Rh3 Sb2 Sr1 [C2/m, #12] / r²SCAN / plasma frequency: 2.23 eV / rms Fermi velocity: 2.75 ×10⁵ m/s / resistivity times mean free path: 29.2 ×10⁻¹⁶ Ω m² / lowest plasma frequency: 1.33 eV / highest plasma frequency: 2.97 eV / resistivity times mean free path along best axis: 17.2 ×10⁻¹⁶ Ω m²
C₇H₆N₂S₃ [P2₁/c, #14] / r²SCAN+rVV10 / nearest neighbours (H–N): 1.01 Å / nearest neighbours (C–H): 1.08 Å / nearest neighbours (C–N): 1.38 Å / nearest neighbours (C–C): 1.39 Å / nearest neighbours (C–S): 1.66 Å
Mg1 N6 Sc3 Zr2 [C2/m, #12] / r²SCAN / daylight through a 10 nm film: 86 % / width of hyperbolic range: 0.06 eV / mean interband ε2 from 800 to 2500 nm: 1.0
Bi1 F6 Na2 Rb1 [R3, #146] / r²SCAN / volume: 16.3 Å³/atom
B2 Ir5 Mo1 Sc2 [P4/mbm, #127] / r²SCAN / reflectance (450 nm): 52 % / reflectance (550 nm): 54 % / reflectance (633 nm): 54 % / reflectance (650 nm): 54 %
Na2CePuS4 [P2/m] / r²SCAN / energy of formation: -2.02 eV/atom
Br4 Cs1 Nb1 O1 [C2, #5] / r²SCAN+rVV10 / electrons per atom (filled shells, Cs 5p): 6.0 / band centre from the valence band top (filled shells, Cs 5p): -6.68 eV / electrons per atom (filled shells, Nb 4d): 3.0 / band centre from the valence band top (filled shells, Nb 4d): -3.07 eV / electrons per atom (filled shells, O 2p): 4.6 / band centre from the valence band top (filled shells, O 2p): -3.29 eV
Br6 Cs2 Cu2 Ge1 [C2/m, #12] / r²SCAN+rVV10 / distance to the next valence band: 0.18 eV
Ag1 Hg1 Sb1 Se2 [P2₁/m, #11] / HSE06 / theoretical least direct gap: 0.74 eV / theoretical band gap with spin-orbit coupling: 0.34 eV / theoretical least direct gap with spin-orbit coupling: 0.72 eV
Pb1 Ra3 Se4 [Cmmm, #65] / r²SCAN+rVV10 / electron density of states mass: 0.74 m_e / effective density of conduction states at 300 K: 1.6e+19 per cm³ / distance to the next conduction band: 0.69 eV / hole mass: 1.3 m_e / hole density of states mass: 3.8 m_e / effective density of valence states at 300 K: 1.8e+20 per cm³
Ce1 Dy3 Rb3 Se8 [R3̄m, #166] / r²SCAN+rVV10 / nearest neighbours (Ce–Se): 2.86 Å / nearest neighbours (Dy–Se): 2.86 Å / nearest neighbours (Rb–Se): 3.42 Å
In2 Na2 Se6 Sn1 [C2/m, #12] / r²SCAN+rVV10 / energy of formation: -0.85 eV/atom